Calculated properties

According to r2SCAN+rVV10 + harmonic transition-state theory on rescaled r2SCAN geometries and vibrations, interstitial S (Sᵢ) diffusion in zirconium disilicide [Cmcm] (in its stable configuration S displaces Si and occupies its site, along [100], where diffusion is fastest, S₂ pressure of 1 bar, dilute limit assumed, compound formation neglected) (remark: not checked against measurements; one saddle of the network is mostly a move of host atoms, with an assumed prefactor) has a log₁₀ of the permeability Φ (atoms m⁻¹ s⁻¹) at 100 °C of -30.6, a log₁₀ of the permeability Φ (atoms m⁻¹ s⁻¹) at 400 °C of -9.2 and a log₁₀ of the permeability Φ (atoms m⁻¹ s⁻¹) at 800 °C of 0.7.
According to PBEsol + harmonic transition-state theory on rescaled r2SCAN geometries and vibrations, P migration by the interstitial mechanism in RhSi [Pnma] (at rest P takes a site of Si and pushes that atom out, in the fastest direction, along [010], under 1 bar of P2, as if the solution stayed dilute and no compound formed) (remark: not checked against measurements; the lowest interstitial has a host atom off its site, which may take a high barrier to reach; in the undisturbed crystal it would dissolve less, bind to vacancies more strongly and perhaps move faster; one saddle of the network is mostly a move of host atoms, with an assumed prefactor; one hop wasn't confirmed by a DFT saddle, so a barrier may be higher; reaching this path from the most stable site may cost more) has a log₁₀ of the permeability Φ (atoms m⁻¹ s⁻¹) at 100 °C of -15.4, a log₁₀ of the permeability Φ (atoms m⁻¹ s⁻¹) at 400 °C of -1.0 and a log₁₀ of the permeability Φ (atoms m⁻¹ s⁻¹) at 800 °C of 5.7.
According to PBEsol + harmonic transition-state theory on rescaled r2SCAN geometries and vibrations, interstitial Cl (Clᵢ) diffusion in Ta₂AlC [P6₃/mmc] (fastest direction, in the (001) plane, at 1 bar Cl₂, assuming a dilute solution and no compound formation) (remark: not checked against measurements) has a log₁₀ of the permeability Φ (atoms m⁻¹ s⁻¹) at 100 °C of -38.1, a log₁₀ of the permeability Φ (atoms m⁻¹ s⁻¹) at 400 °C of -13.2 and a log₁₀ of the permeability Φ (atoms m⁻¹ s⁻¹) at 800 °C of -1.7.
At the PBEsol + harmonic transition-state theory on rescaled r2SCAN geometries and vibrations level, interstitial P (Pᵢ) diffusion in platinum dialuminide [Fm3̄m] (resting configuration: P substitutes for Pt and expels it, in 1 bar PH₃ + 1 bar H₂, ideal dilute solution without compound formation) (remark: not checked against measurements; the lowest interstitial has a host atom off its site, which may take a high barrier to reach; in the undisturbed crystal it would dissolve less, bind to vacancies much more strongly and perhaps move faster; reaching this path from the most stable site may cost more; beyond the dilute limit, so only a formal value) shows a log₁₀ of the permeability Φ (atoms m⁻¹ s⁻¹) at 100 °C of -1.1, a log₁₀ of the permeability Φ (atoms m⁻¹ s⁻¹) at 400 °C of 10.0 and a log₁₀ of the permeability Φ (atoms m⁻¹ s⁻¹) at 800 °C of 15.2.
According to PBEsol + harmonic transition-state theory on rescaled r2SCAN geometries and vibrations, interstitial O (Oᵢ) diffusion in molybdenum hemicarbide [Pbcn] (parallel to [001] (fastest direction), O₂ pressure of 1 bar, dilute-solution approximation, ignoring compound precipitation) (remark: not checked against measurements; the lowest interstitial has a host atom off its site, which may take a high barrier to reach; in the undisturbed crystal it would dissolve less, bind to vacancies more strongly and perhaps move faster; reaching this path from the most stable site may cost more) has a log₁₀ of the permeability Φ (atoms m⁻¹ s⁻¹) at 400 °C of 13.4 and a log₁₀ of the permeability Φ (atoms m⁻¹ s⁻¹) at 800 °C of 14.9.
At the r2SCAN+rVV10 + harmonic transition-state theory on rescaled r2SCAN geometries and vibrations level, interstitial F (Fᵢ) diffusion in molybdenum mononitride [Pnma] (fastest direction: [010], at 1 bar HF and 1 bar H₂, dilute limit, compound formation neglected) (remark: not checked against measurements; the defect's cell may have distorted, which slightly raises its energy; the small cell strains the saddle, raising its energy) shows a log₁₀ of the permeability Φ (atoms m⁻¹ s⁻¹) at 100 °C of -63.0, a log₁₀ of the permeability Φ (atoms m⁻¹ s⁻¹) at 400 °C of -27.4 and a log₁₀ of the permeability Φ (atoms m⁻¹ s⁻¹) at 800 °C of -10.8.
At the r2SCAN + harmonic transition-state theory level, interstitial He (Heᵢ) diffusion in rhodium aluminide [Pm3̄m] (helium pressure of 1 bar, dilute limit assumed, ignoring compound formation) (remark: not checked against measurements) shows a log₁₀ of the permeability Φ (atoms m⁻¹ s⁻¹) at 100 °C of -64.7, a log₁₀ of the permeability Φ (atoms m⁻¹ s⁻¹) at 400 °C of -28.2 and a log₁₀ of the permeability Φ (atoms m⁻¹ s⁻¹) at 800 °C of -11.2.
At the RPBE + harmonic transition-state theory on rescaled r2SCAN geometries and vibrations level, interstitial H (Hᵢ) diffusion in Ta₄N₃ [I4/mmm] (over-barrier hopping only, fastest axis, (001) in-plane, in H₂ at 1 bar, treated as a dilute solid solution with no compound precipitating) (remark: not checked against measurements) shows a log₁₀ of the permeability Φ (atoms m⁻¹ s⁻¹) at 100 °C of -19.5, a log₁₀ of the permeability Φ (atoms m⁻¹ s⁻¹) at 400 °C of -2.1 and a log₁₀ of the permeability Φ (atoms m⁻¹ s⁻¹) at 800 °C of 6.1.
At the r2SCAN + harmonic transition-state theory level, O migration by the interstitial mechanism in Re [P63/mmc] (in the fastest direction, along [001], under 1 bar of O2, as if the solution stayed dilute and no compound formed) (remark: this method missed its lab check on diffusivities; reaching this path from the most stable site may cost more) shows a log₁₀ of the permeability Φ (atoms m⁻¹ s⁻¹) at 100 °C of 0.1, a log₁₀ of the permeability Φ (atoms m⁻¹ s⁻¹) at 400 °C of 7.9 and a log₁₀ of the permeability Φ (atoms m⁻¹ s⁻¹) at 800 °C of 11.6.
At the PBEsol + harmonic transition-state theory on rescaled r2SCAN geometries and vibrations level, interstitial Cl (Clᵢ) diffusion in vanadium metal [Im3̄m] (Cl₂ pressure of 1 bar, dilute limit assumed, compound phases excluded) (remark: not checked against measurements; run without spin, though r2SCAN would give the crystal moments) shows a log₁₀ of the permeability Φ (atoms m⁻¹ s⁻¹) at 100 °C of -2.2, a log₁₀ of the permeability Φ (atoms m⁻¹ s⁻¹) at 400 °C of 6.5 and a log₁₀ of the permeability Φ (atoms m⁻¹ s⁻¹) at 800 °C of 10.7.
According to r2SCAN+rVV10 + harmonic transition-state theory on rescaled r2SCAN geometries and vibrations, interstitial He (Heᵢ) diffusion in OsAl [Pm3̄m] (helium pressure of 1 bar, dilute limit assumed, ignoring compound formation) (remark: not checked against measurements) has a log₁₀ of the permeability Φ (atoms m⁻¹ s⁻¹) at 100 °C of -60.4, a log₁₀ of the permeability Φ (atoms m⁻¹ s⁻¹) at 400 °C of -26.1 and a log₁₀ of the permeability Φ (atoms m⁻¹ s⁻¹) at 800 °C of -10.2.
At the PBEsol + harmonic transition-state theory on rescaled r2SCAN geometries and vibrations level, interstitial I (Iᵢ) diffusion in dititanium nitride [P4₂/mnm] (parallel to [001] (fastest direction), I2 pressure of 1 bar, dilute-solution approximation, ignoring compound precipitation) (remark: not checked against measurements; the lowest interstitial has a host atom off its site, which may take a high barrier to reach; in the undisturbed crystal it would dissolve less, bind to vacancies more strongly and perhaps move faster; the small cell strains the interstitial, raising its energy; the small cell strains the saddle, raising its energy; one saddle of the network is mostly a move of host atoms, with an assumed prefactor; reaching this path from the most stable site may cost more) shows a log₁₀ of the permeability Φ (atoms m⁻¹ s⁻¹) at 100 °C of -75.1, a log₁₀ of the permeability Φ (atoms m⁻¹ s⁻¹) at 400 °C of -34.3 and a log₁₀ of the permeability Φ (atoms m⁻¹ s⁻¹) at 800 °C of -15.3.
According to RPBE + harmonic transition-state theory on rescaled r2SCAN geometries and vibrations, interstitial I (Iᵢ) diffusion in tantalum(III) nitride [P6̄m2] (I replacing N at rest, the N atom expelled, fastest in-plane direction of (001), 1 bar HI + 1 bar H₂, ideal dilute solution, no compound phase) (remark: not checked against measurements; the small cell strains the interstitial, raising its energy; the small cell strains the saddle, raising its energy; one saddle of the network is mostly a move of host atoms, with an assumed prefactor; a lower path may have been missed) has a log₁₀ of the permeability Φ (atoms m⁻¹ s⁻¹) at 100 °C of -263.1, a log₁₀ of the permeability Φ (atoms m⁻¹ s⁻¹) at 400 °C of -138.5 and a log₁₀ of the permeability Φ (atoms m⁻¹ s⁻¹) at 800 °C of -80.6.
According to PBEsol + harmonic transition-state theory on rescaled r2SCAN geometries and vibrations, interstitial I (Iᵢ) diffusion in titanium disilicide [Cmcm] (I on the Si site with that atom kicked out in the ground state, along the fastest diffusion direction, [001], HI and H₂ at 1 bar each, assuming a dilute solution and no compound formation) (remark: not checked against measurements; the lowest interstitial has a host atom off its site, which may take a high barrier to reach; the small cell strains the interstitial, raising its energy; the small cell strains the saddle, raising its energy; a lower path may have been missed; reaching this path from the most stable site may cost more) has a log₁₀ of the permeability Φ (atoms m⁻¹ s⁻¹) at 100 °C of -129.1, a log₁₀ of the permeability Φ (atoms m⁻¹ s⁻¹) at 400 °C of -64.3 and a log₁₀ of the permeability Φ (atoms m⁻¹ s⁻¹) at 800 °C of -34.1.
At the r2SCAN+rVV10 + harmonic transition-state theory on rescaled r2SCAN geometries and vibrations level, interstitial B (Bᵢ) diffusion in Mo₃Al [Pm3̄n] (P_B₂H₆ = P_H₂ = 1 bar, hypothetical dilute solution with compound formation suppressed) (remark: not checked against measurements) shows a log₁₀ of the permeability Φ (atoms m⁻¹ s⁻¹) at 100 °C of -12.0, a log₁₀ of the permeability Φ (atoms m⁻¹ s⁻¹) at 400 °C of 5.7 and a log₁₀ of the permeability Φ (atoms m⁻¹ s⁻¹) at 800 °C of 14.0.
At the RPBE + harmonic transition-state theory on rescaled r2SCAN geometries and vibrations level, interstitial F (Fᵢ) diffusion in tungsten monocarbide [P6̄m2] (kick-out path with F replacing lattice C, fastest axis [001], F₂ pressure of 1 bar, dilute limit, compound formation neglected) (remark: not checked against measurements; a lower path may have been missed) shows a log₁₀ of the permeability Φ (atoms m⁻¹ s⁻¹) at 100 °C of -67.5, a log₁₀ of the permeability Φ (atoms m⁻¹ s⁻¹) at 400 °C of -29.3 and a log₁₀ of the permeability Φ (atoms m⁻¹ s⁻¹) at 800 °C of -11.5.
At the r2SCAN + harmonic transition-state theory level, interstitial B (Bᵢ) diffusion in Ru₂Al₃ [I4/mmm] (highest-D direction, (001) in-plane, exposed to B₂H₆ and H₂ each at 1 bar, Henrian behavior and no compound precipitation assumed) (remark: not checked against measurements) shows a log₁₀ of the permeability Φ (atoms m⁻¹ s⁻¹) at 100 °C of -10.0 and a log₁₀ of the permeability Φ (atoms m⁻¹ s⁻¹) at 400 °C of 6.7.
At the r2SCAN + harmonic transition-state theory level, interstitial O (Oᵢ) diffusion in zirconium boride [P6/mmm] (highest-D direction, (001) in-plane, exposed to H₂O and H₂ each at 1 bar, Henrian behavior and no compound precipitation assumed) (remark: not checked against measurements) shows a log₁₀ of the permeability Φ (atoms m⁻¹ s⁻¹) at 100 °C of -43.3, a log₁₀ of the permeability Φ (atoms m⁻¹ s⁻¹) at 400 °C of -15.1 and a log₁₀ of the permeability Φ (atoms m⁻¹ s⁻¹) at 800 °C of -1.9.
According to PBEsol + harmonic transition-state theory on rescaled r2SCAN geometries and vibrations, interstitial F (Fᵢ) diffusion in Ti₂AlN [P6₃/mmc] (highest-D direction, (001) in-plane, exposed to HF and H₂ each at 1 bar, Henrian behavior and no compound precipitation assumed) (remark: not checked against measurements; one saddle of the network is mostly a move of host atoms, with an assumed prefactor) has a log₁₀ of the permeability Φ (atoms m⁻¹ s⁻¹) at 100 °C of -1.7, a log₁₀ of the permeability Φ (atoms m⁻¹ s⁻¹) at 400 °C of 7.0 and a log₁₀ of the permeability Φ (atoms m⁻¹ s⁻¹) at 800 °C of 11.2.